According to DFT (r2SCAN), La2Re2O7 (Fd-3m) has a D_calc of 8.55 g/cm³, a decomposition energy ΔEd (compound minus competing phases) of 117 meV per atom and a cohesive energy per atom of 6.46 eV/atom. According to r²SCAN+rVV10, Ba2(AsO4)F (Pbcm) has a D_calc of 5.11 g/cm³, a decomposition energy ΔEd (compound minus competing phases) of 28 meV per atom and a cohesive energy per atom of 5.34 eV/atom. At the r²SCAN+rVV10 level, TlBiSe2 (thallium bismuth diselenide) (P63/mmc) shows a D_calc of 8.05 g/cm³, a decomposition energy ΔEd (compound minus competing phases) of -45 meV per atom and a cohesive energy per atom of 3.08 eV/atom. According to r²SCAN+rVV10, AlSnAsO4 (P42/m) has a D_calc of 5.08 g/cm³, a decomposition energy ΔEd (compound minus competing phases) of 130 meV per atom and a cohesive energy per atom of 5.16 eV/atom. According to DFT (r2SCAN), In2TaO5 (C2/c) has a D_calc of 7.69 g/cm³, a decomposition energy ΔEd (compound minus competing phases) of 32 meV per atom and a cohesive energy per atom of 5.70 eV/atom. At the DFT (r2SCAN) level, AgAlI4 (I-4) shows a D_calc of 4.31 g/cm³, a decomposition energy ΔEd (compound minus competing phases) of -38 meV per atom and a cohesive energy per atom of 2.57 eV/atom. At the r²SCAN+U level, Sr3Co2O6 (C2/m) shows a D_calc of 5.29 g/cm³ and a decomposition energy ΔEd (compound minus competing phases) of 26 meV per atom. According to DFT (r2SCAN), ScRu3Ge (P21/m) has a D_calc of 9.26 g/cm³, a decomposition energy ΔEd (compound minus competing phases) of 254 meV per atom, a cohesive energy per atom of 5.62 eV/atom and a density of states at the Fermi energy of 0.84 per eV per atom. According to r²SCAN+rVV10, ZnHfRuO6 (P321) has a D_calc of 7.32 g/cm³, a decomposition energy ΔEd (compound minus competing phases) of 96 meV per atom, a cohesive energy per atom of 5.57 eV/atom and a density of states at the Fermi energy of 0.35 per eV per atom. According to DFT (r2SCAN), CuScO (R3) has a D_calc of 5.27 g/cm³, a decomposition energy ΔEd (compound minus competing phases) of 100 meV per atom, a cohesive energy per atom of 5.73 eV/atom and a density of states at the Fermi energy of 0.25 per eV per atom. At the DFT (r2SCAN) level, ZrNb2O5 (R-3) shows a D_calc of 5.44 g/cm³, a decomposition energy ΔEd (compound minus competing phases) of 43 meV per atom and a cohesive energy per atom of 7.07 eV/atom. According to r²SCAN+U, MnScThO5 (C2/m) has a D_calc of 6.70 g/cm³ and a decomposition energy ΔEd (compound minus competing phases) of 64 meV per atom.